Calculated properties

Within PBE with spin-orbit coupling, by independent particles and with the shift to HSE06's gap, where absorption reaches 1 per μm, Sn2HfO6 (space group Pnnm) (gap: HSE06, wavelength: 589, thickness: 500) is found to have a photon energy at which absorption reaches 1 per μm with spin-orbit coupling of 4.39 eV.
Within r2SCAN, Lu2CaO2F4 (space group P-3m1) is found to have an electronic permittivity by r2SCAN of 2.88.
Within r2SCAN, K3CuC4 (space group Pbam) is found to have a volume of 23.8 Å³ per atom.
Within r2SCAN, WMo2C3 (space group P-62m) is found to have a density of 10.99 g/cm³, an energy above competing phases of 1 meV/atom, a cohesive energy of 7.18 eV/atom and a states at Fermi level of 0.18 per eV per atom.
Within r2SCAN+U, Mn2CdO3 (space group Cmc21) is found to have a formation energy of -1.72 eV per atom.
Within r2SCAN, AlSrBO4 (space group I-4) is found to have a density of 3.68 g/cm³ and a cohesive energy of 6.26 eV/atom.
Ga2BaAs2O7 (space group R32) was studied in r2SCAN+rVV10, where its shear modulus equals 18 GPa and its Young's modulus equals 49 GPa.
Within r2SCAN+U, Fe4AcBa3O12 (space group Im-3m) is found to have a magnetic moment of 0.85 μB per atom.
Tl3AsO4 (space group P63) was studied in r2SCAN, where its volume equals 21.5 Å³ per atom.
Within r2SCAN+rVV10, H3SiAsO6 (space group P63) is found to have a formation energy of -1.63 eV per atom.
Within r2SCAN+U, RbCrF3 (space group P4/mbm) is found to have a magnetic moment of 0.00 μB per atom.
Within r2SCAN, Rh4Ca2GeSb (space group Pmn21) is found to have a magnetic moment of 0.00 μB per atom.
Within PBEsol+DMFT on the frontier bands at 600 K, paramagnetic, Cu3HgO6H6Cl2 (space group R-3m) (kelvin: 600) is found to have a paramagnet's gap by DMFT on the frontier bands of 2.2 eV, a paramagnet's lasting local moment along one axis by DMFT on the frontier bands of 1 μB and an instantaneous local moment along one axis by DMFT on the frontier bands of 0.99 μB.
Co2MnH3 (space group Cmmm) was studied in r2SCAN, where its volume equals 6.7 Å³ per atom.
Within r2SCAN, La2MgMnO6 (space group P21/c) is found to have a largest atomic moment of 2.47 μB, a magnetisation of 0.00 T and a lead of parallel spins over the best other order of -5 meV per magnetic atom.
TaAlO4 (space group I41md) was studied in PBE, where its formation energy equals -2.87 eV per atom.